PBEsol run on rock-salt phase of Zn₀.₆₇Mg₀.₃₃O containing 4.17 at.% Li (cation basis) with a compensating O-site vacancy fraction of 2.08%, fully relaxed, single Zn₃₀Mg₁₆Li₂O₄₇ SQS (remark: not checked against measurements) finished: lattice constant a = 4.243 Å
r²SCAN+rVV10 run on O vacancy near the interface of SiO₂ deposited on the polar faces of GaN, 3.0 Å into the amorphous SiO2 from interface 1, the Ga face, (0001), of GaN against SiO2, total charge 0, reaction: Si-Si + H2O → Si-OH + H-Si (remark: one path at one site in one model; may include a change elsewhere in the stack; not checked against measurements) finished: forward barrier = 1.01 eV, reverse barrier = 1.80 eV, reaction energy (final less initial state) = -0.80 eV
r²SCAN run on rhombohedral LaAlO3 in R-3c, Ga migration by the interstitial mechanism, path: the lowest for long-range travel, charge +1 (remark: rough, as the host's stress is far from linear; a rival form or path lies close; not checked against measurements) finished: migration barrier at a hydrostatic volume change of -1.5% = 1.141 eV, migration barrier at a hydrostatic volume change of +1.5% = 0.953 eV, migration barrier at +2% biaxial strain in the (001) plane = 0.648 eV
r²SCAN run on V_O with 2 added H near the a-ZrO₂/a-Al₂O₃ interface, 0.1 Å deep in a-Al₂O₃, measured from interface 1 (remark: one site in one model; the defect moves or rebonds away from this site; a lower structure may be missing; the passivant doesn't stay bonded at the defect; its depth differs with its charge; not checked against measurements) finished: binding energy (positive if bound) relative to 2 free H atoms (Fermi level at the VBM of amorphous ZrO2) = 8.56 eV, binding energy (positive if bound) relative to 2 free H atoms (Fermi level at mid-gap of amorphous ZrO2) = 4.57 eV
HSE06-D3(BJ)//r²SCAN+rVV10 run on F-terminated diamond(100)-(2×1) with one F per dimer atom, etch step F(g) → F (on the site's own C), with the surface's C-C parted (the first reaction of F• near the C-C back bond of (*C)2(*CF)CF), A = 1.01 nm² per surface cell (remark: not checked against measurements) finished: adsorption energy before reaction (negative if bound) = -0.02 eV, reaction energy (from the separated reactants to the product) = 1.50 eV
r²SCAN+rVV10 run on α-cristobalite SiO₂(101) with a surface OCH₃ density of 4.9 nm⁻², surface C atom (bonded to 3 H, and to O of the adsorbate; 0.7 Å above the adsorbate-free surface's top heavy atom) beside reacted H2O (split into CH4O (with CH3 from the slab, with no bond to the surface) and H (on O)), θ = 0.61 nm⁻² (remark: other products may be lower) finished: bond length C-H = 1.09 Å, bond length C-O (to the adsorbate) = 1.43 Å
optB86b-vdW on r²SCAN geometries run on iridium monosilicide in Pnma, Ptᵢ diffusion, cell setting with b < a < c (remark: not checked against measurements) finished: migration barrier (along [010]) = 1.72 eV, migration barrier (in all three dimensions) = 2.41 eV, solution energy at the highest saddle (against bulk Pt) = 3.32 eV, energy of the true interstitial above the lowest form, where it takes a host atom's site = 0.55 eV, migration barrier as a true interstitial, never resting on a host atom's site = 1.49 eV
HSE06 on r²SCAN geometries run on Ga-Zn-O in the amorphous phase (Ga:Zn at. ratio 5:1), Ga atom (bonded to 4 O at 1.83 to 1.87 Å) (the 2nd highest in coupling of 3 such), pristine, quenched model 7 (remark: such values missed their lab check; a learned potential made the glass) finished: quadrupole coupling C_Q of ⁷¹Ga = -9.1 MHz
HISS run on an O vacancy with added N near the interface of amorphous Al2O3 on amorphous InGaZnO4, 6.6 Å into the amorphous InGaZnO4 from interface 2 (remark: one site in one model; a metastable level in HSE06; the glass itself may hold the carrier; the defect moves or rebonds away from this site; includes a wider rearrangement of the stack; an unsure charge correction; the same calculation in HSE06 missed its lab check) finished: transition level above valence band of amorphous InGaZnO4 (+5/+4) = 2.90 eV, transition level above valence band of amorphous InGaZnO4 (+4/+3) = 3.24 eV
r²SCAN+rVV10 run on tungsten disulfide in P6₃/mmc, 2H polytype, pure shear stress on the (0001) plane in the [1-100] direction finished: volume change (at 5.7% shear strain) = 0.7 %, volume change (at 6.1% shear strain) = 0.7 %, volume change (at 7% shear strain) = 0.9 %
rev-vdW-DF2//r²SCAN+rVV10 run on initially bare tetragonal SrTiO3(001), SrO-ended, after adsorbing 7.4 HBr per nm², removal of one surface atom as SrBr2(g), 1.21 nm² cell (remark: not checked against measurements; a rebuilt layer, which a real surface needn't reach; an upper bound) finished: removal energy (at the easiest site found, with any ligands taken from the surface) = 3.29 eV
rev-vdW-DF2//r²SCAN+rVV10 run on rearranged form of fluorinated α-Al2O3(1-102), with terminal F and bridging F, after replacing 0.8 O per nm² by 2 F each, reaction O(surface) + 2 HF(g) → 2 F(surface) + H2O(g), A = 1.22 nm² per surface cell (remark: not checked against measurements; a rebuilt layer, which a real surface needn't reach) finished: mean reaction energy (from zero up to this coverage) = -1.57 eV
r²SCAN+rVV10 run on Ru/o-Hf₀.₅Zr₀.₅O₂/Ru stack in short circuit ((111)-oriented Pca2_1 film, (0001)-oriented metal), 6 cation planes thick, ordered alloy, hcp Ru strained to fit the film, abrupt single-domain model, polarization counted from cubic fluorite, polarized from bottom to top, with one added O atom just above cation plane 4 from the bottom (by its place in the cubic fluorite), one per 45 Å², neutral cell, planes counted from the interface that the polarization points away from (remark: not checked against measurements; the added atom left the layer that it was put in) finished: defect-induced band shift relative to the Fermi level in cation plane 1 = 0.05 eV, defect-induced band shift relative to the Fermi level in cation plane 2 = 0.11 eV, defect-induced band shift relative to the Fermi level in cation plane 3 = 0.19 eV, defect-induced band shift relative to the Fermi level in cation plane 4 = 0.23 eV, defect-induced band shift relative to the Fermi level in cation plane 5 = 0.19 eV, defect-induced band shift relative to the Fermi level in cation plane 6 = 0.06 eV
r²SCAN run on interstitial C near the interface between nitrided SiO₂ and the polar faces of 4H-SiC, 0.6 Å into the amorphous SiO2 from interface 2, the C face, (000-1), of 4H-SiC against nitrided SiO2, bonded to 2 C at charge +2, bonded to 1 C + 3 Si at charge -2, Fermi level at the VBM of 4H-SiC, against graphite (remark: one site in one model; includes a wider rearrangement of the stack; its rebonding leaves an atom further out short of a bond; the defect moves or rebonds away from this site; not converged with the cell's size; not checked against measurements) finished: formation energy (charge 0) = 0.93 eV
DD-r²SCAN run on HfZrO4 in Pc, Sr on Hf's site next to W on Hf's site, an ordered alloy, in its lowest form at each charge (remark: not checked against measurements) finished: relaxation volume (charge 0) = 8.9 Å³, slope of the formation energy with tensile biaxial strain in the (001) plane (charge 0) = -174 meV/%, slope of the formation energy with tensile strain under uniaxial stress along [100] (charge 0) = -54 meV/%
RPBE on rescaled rev-vdW-DF2 geometries run on inward diffusion of H at the Ni/Si-terminated NiSi(010) surface, axes b < a < c, the most weakly bound atom of an adsorbed layer of 10.4 H atoms/nm² (6 per cell), with the others left on the surface, from its most stable site on the surface to that up to 2.15 Å deep (remark: not checked against measurements) finished: overall barrier (without zero-point energy) = 1.05 eV
r²SCAN ΔSCF run on Ga-Zn-O in the amorphous phase (Ga:Zn at. ratio 1:2), pristine, quenched model 3 (remark: such values missed their lab check; a learned potential made the glass) finished: change in the mean binding-energy difference O 1s less Ga 2p (relative to crystalline β-Ga2O3) = -0.10 eV, change in the mean binding-energy difference O 1s less Zn 2p (relative to crystalline ZnO) = -0.10 eV
PBEsol run on aminated m-HfO₂(001) carrying 3.8 μ2-NH₂ and 3.8 μ2-OH per nm², band of the bend of OH bonded to two Hf (the higher in wavenumber of 2 such; 3 modes per cell) at the reacting site before the step N-H* + HfCl4 → N-HfCl3* + HCl, A_cell = 1.1 nm² (remark: not checked against measurements) finished: infrared intensity (per cell, field normal to the surface) = 1.2 km/mol
HSE06 run on cubic gallium arsenide, nearest-neighbor Cu_Ga–Si_As pair, lowest-energy configuration for each charge state (remark: the pair may not be bound) finished: slope of the formation energy with tensile biaxial strain in the (001) plane (charge -3, Fermi level at the valence band top) = 6 meV/%, slope of the formation energy with tensile strain under uniaxial stress along [110] (charge -3, Fermi level at the valence band top, minimum over orientations) = 2 meV/%, slope of the formation energy with tensile strain under uniaxial stress along [110] (charge -3, Fermi level at the valence band top, maximum over orientations) = 4 meV/%
r²SCAN+rVV10 run on Si-terminated bare CoSi₂(111) surface (outermost trilayer Si-Co-Si), surface Co atom (bonded to 7 Si, and to Ti of the adsorbate; 0.5 Å below the adsorbate-free surface's top heavy atom) beside intact adsorbed TiI4, θ = 0.91 nm⁻² (remark: partly dissociated, with a bond stretched by over 18%; at best metastable, as a reacted form is lower) finished: shortest bond length Co-Si = 2.21 Å, longest bond length Co-Si = 2.43 Å, bond length Co-Ti (to the adsorbate) = 2.39 Å
DD-RSH-CAM run on trigonal tellurium in P3₁21, Wᵢ (remark: an unsure finite-size correction; a lower state may be missing; spin-orbit coupling matters here, and is left out; less sure for a partly filled d or f shell; this method missed its lab check) finished: transition level below conduction band (+1/0) = 0.17 eV
rev-vdW-DF2 run on gaseous Fe(C7H9O2)3 (C7H9O2 has SMILES CC(=O)C1=C([O-])CCC1), corresponding to a hypothetical crystal of space group P21/c with a primitive cell of 4 formula units, packed as in the Al analogue finished: dipole moment = 1.83 D, mean Fe-O bond length = 2.027 Å
HSE06 run on Al₇InN₈ in Cm, vanadium-on-In substitution, atomically ordered alloy (remark: this method missed its lab check on levels) finished: zero phonon line (hole capture at charge 0) = 2.31 eV, relaxation energy (hole capture at charge 0) = 0.77 eV, mean phonon energy (hole capture at charge 0) = 88 meV, lower bound on the Huang Rhys factor (hole capture at charge 0) = 8.8, classical barrier to nonradiative capture (hole capture at charge 0) = 0.76 eV, emission peak if radiative (hole capture at charge 0) = 1.53 eV
RPBE ΔSCF on r²SCAN+rVV10 geometries run on pristine tungsten (110) substrate, F atom (in C4F3; bonded to C; one of 3 alike) of reacted hexafluorobutadiene (split into 3 × F (on W) and C4F3 (on W)), θ = 0.88 nm⁻² (remark: not checked against measurements; other products may be lower) finished: core-level F 1s binding-energy shift (relative to F bonded to C in gaseous C4F6, a mean over 6 such atoms, after adding the adsorbate-free surface's work function) = -3.95 eV